Computed values

BiInTe [R-3m]; r2SCAN+rVV10; volume 37 Å³ per atom
Pt3Sb [I4/mmm]; DFT (r2SCAN); share of sunlight that a flat surface absorbs 40 %; plasmonic quality −ε1/ε2 at 633 nm 0.00; reflectance at 633 nm 62 %; transmittance of daylight through a film 10 nm thick 9 %
KTaB2O6 [Pmc21]; DFT (r2SCAN); energy of formation -2.8 eV per atom
Rb3SbTe4 [I-43m]; r2SCAN+rVV10; density 4.47 g/cm³; energy above competing phases 21 meV/atom; cohesive energy 2.73 eV/atom
yttrium(III) bromide (YBr3) [R-3]; r2SCAN+rVV10; volume 34 Å³ per atom
ScNi2Pb [Fm-3m]; DFT (r2SCAN); volume 16 Å³ per atom
W4Os [I4/m]; DFT (r2SCAN); energy of formation 0.1 eV per atom
TbOI [P4/nmm]; r2SCAN+rVV10 (remark: 4f moments left out); net moment 0.0 μB per atom
LiBa2CuH6 [P4/mmm]; hybrid DFT (HSE06); energy of formation -0.5 eV per atom
NaCl-type mercury polonide; PBEsol with the coupling to phonons, with spin-orbit coupling; Sommerfeld coefficient γ, with spin-orbit coupling 5.81 mJ/(mol K²)
Rb2CuTaS4 [Fddd]; DFT (r2SCAN); electronic permittivity by r2SCAN 4.02
NaOH·H2O [Pna21]; DFT (r2SCAN) (remark: without LO-TO splitting); top optical phonon 3612 cm⁻¹
Pt3Ga5As [I-4m2], wavelength: 633, thickness: 10; DFT (PBEsol); least plasma energy over polarisations 5.37 eV; reflectance at 633 nm 68 %; plasmonic quality −ε1/ε2 at 633 nm 0.74; lightness L* 82; redness a* 2; yellowness b* 9
LaRuSi [P4/nmm]; DFT (r2SCAN); net moment 0.0 μB per atom
TaI2OF5 [Cm]; hybrid DFT (HSE06); calculated band gap 2.4 eV
Sr3Cu2Be2As4 [P-3m1]; DFT (r2SCAN); density 5.06 g/cm³; energy above competing phases 32 meV/atom; cohesive energy 3.75 eV/atom; states at Fermi level 0.04 per eV per atom
AgHg2PBr2 [I-42d]; r2SCAN+D4; holes' least distance to the next band, among the states near their edge 0.60 eV; hole mass in the lightest direction 1.16 mₑ; hole mass in the heaviest direction 1.27 mₑ; holes' distance to the next band at their edge 0.67 eV
HF [Cmc21]; DFT (r2SCAN); hydrostatic piezoelectric coefficient 10.1 pC/N; least principal strain coefficient in a field along the polar axis -4.1 pC/N; largest piezoelectric shear coefficient 14.8 pC/N; largest coupling of a shear thickness vibration 4.0 %
ScNb4GaSi3 [P-1]; DFT (r2SCAN); energy of formation -0.7 eV per atom
Bi2Br3Cl3 [P-3]; an optimally tuned hybrid with spin-orbit coupling; calculated band gap 3.8 eV
BaHgSbH [P4/nmm]; DFT (PBEsol); ratio of the highest to the lowest resistivity by direction 2.09; phonon-limited resistivity at 300 K along the best direction 90.25 μΩ cm; resistivity at 300 K of a square wire 8 nm wide 187.2 μΩ cm; Drude lifetime of the electrons at 300 K 15.1 fs; plasma energy in PBEsol 1.72 eV; phonon-limited resistivity at 77 K by Ziman's formula 23.72 μΩ cm
LiCuMgTe2 [P3m1]; DFT (PBE); net moment 0.0 μB per atom
2H-AgNiO2 [P63/mmc]; DFT (r2SCAN); energy of formation -0.8 eV per atom
TaWB2 [Amm2], wavelength: 633, thickness: 10; DFT (r2SCAN); chroma C* 6; share of sunlight that a flat surface absorbs 38 %; share of daylight that a film 10 nm thick passes 27 %; width of the hyperbolic range of photon energy 0.00 eV